Computed values

formula; system; functional; remark; result
regular In atom (as a self-trapping site) near the interface of amorphous HfO2 on amorphous In3GaZn2O8; 3.1 Å into the amorphous In3GaZn2O8 from interface 1, at a site bonded to 5 O; DFT-HSE06; one site in one model; total spin magnetization in charge state 0 0.00 μB
Si vacancy near the SiO2/4H-SiC(11-20) interface; 3.8 Å into the 4H-SiC from interface 1, at a site bonded to 4 C; DFT-HSE06; one site in one model; "total spin magnetization in charge state -4 0.00 μB; shortest C–C internuclear distance across the vacancy with defect charge q = -4 3.31 angstrom"
one N atom on free-standing graphene with a 55-77 Stone-Wales defect; at its deepest site; HSE06-D3(BJ) on r2SCAN+rVV10 geometries; "bonds of the sheet break open; new bonds form within the sheet"; total magnetic moment 1 μB
N on O's site near the interface of SiO2 on the polar faces of Al0.25Ga0.75N; 2.1 Å into the amorphous SiO2 from interface 2, the N face, (000-1), of Al0.25Ga0.75N against SiO2, at a site bonded to 1 Ga + 1 Si; DFT-HSE06; one site in one model; "total spin magnetization in charge state -1 0.00 μB; closest-neighbor bond length of the N atom, to Si, charge state -1 1.671 angstrom; Q(N) from IAO analysis, charge state -1 -1.07 e"
interstitial O near the interface of SiO2 on Si(111); 0.7 Å into the Si from interface 2, bonded to 2 Si at charge 0, bonded to 2 Si at charge -2; DFT-HSE06; "one site in one model; its rebonding leaves an atom further out short of a bond; its depth differs with its charge"; "total spin magnetization in charge state -1 1 μB; closest-neighbor bond length of the O atom, to Si, charge state -1 1.660 angstrom; Q(O) from IAO analysis, charge state -1 -0.93 e; largest Hirshfeld atomic magnetic moment, on Si, in charge state -1 0.39 μB"
interstitial oxygen near the interface between amorphous Al2O3 and the underlying amorphous InGa3Zn2O8; 0.2 Å into the amorphous InGa3Zn2O8 from interface 1, bonded to 1 O at charge +2, bonded to 2 Ga + 2 Zn at charge -2; DFT-HSE06; "one site in one model; the defect moves or rebonds away from this site"; "total spin magnetization in charge state 0 0.00 μB; closest-neighbor bond length of the O atom, to Al, charge state 0 1.753 angstrom; Q(O) from IAO analysis, charge state 0 -0.96 e"
Pt_Si–H complex near the Si(001)/Si4O5N2 interface; 3.4 Å into the Si from interface 1; DFT-HSE06; one site in one model; total spin magnetization in charge state +1 0.00 μB
single arsenic vacancy near the interface of fully strained In0.5Ga0.5As on (001)-oriented InP; 6.6 Å into the In0.5Ga0.5As from interface 1, at a site bonded to 2 Ga + 2 In; DFT-HSE06; one site in one model; "total spin magnetization in charge state -2 1 μB; shortest Ga-In distance across the vacancy in charge state -2 2.75 angstrom; largest Hirshfeld atomic magnetic moment, on Ga, in charge state -2 0.18 μB"
P vacancy near the HfO2/In-terminated InP(001) interface; 2.0 Å into the InP from interface 2, the lower cation-terminated (001) face of InP against HfO2, at a site bonded to 4 In; DFT-HSE06; one site in one model; "total spin magnetization in charge state +2 1 μB; shortest In–In internuclear distance across the vacancy with defect charge q = +2 3.78 angstrom; largest Hirshfeld atomic magnetic moment, on In, in charge state +2 0.24 μB"
an adatom of Pt on free-standing monolayer 1T-ZrS2; -; DFT-HSE06; such sites, shapes and spins missed their lab check; "μ_spin, net, at charge +2 0.0 μB; separation between the Pt atom and its closest neighbour, S, for q = +2 2.32 angstrom; height of platinum above the surface atomic plane of the 2D layer (charge state +2) 0.27 angstrom; Bader charge of the Pt atom in charge state +2 0.13 e; μ_spin, net, at charge +1 1 μB; separation between the Pt atom and its closest neighbour, S, for q = +1 2.26 angstrom"
O interstitial (O_i) near the interface, m-HfO2(001) on a-SiO2; 2.2 Å into the monoclinic HfO2 from interface 1, bonded to 2 Hf + 1 O at charge +2, bonded to 2 Hf + 1 Si at charge -2; DFT-HSE06; "one site in one model; its depth differs with its charge"; "total spin magnetization in charge state +1 1 μB; nearest-neighbor distance of the O atom, to O, charge state +1 1.298 angstrom; Q(O) from IAO analysis, charge state +1 -0.27 e; largest Hirshfeld atomic magnetic moment, on O, in charge state +1 0.56 μB"
W substituting for Mo in an isolated 2H-MoS2 monolayer biaxially compressed by 2%; -; DFT-HSE06; such sites, shapes and spins missed their lab check; "μ_spin, net, at charge 0 0.0 μB; separation between the W atom and its closest neighbour, S, for q = 0 2.38 angstrom; Bader charge of the W atom in charge state 0 1.48 e"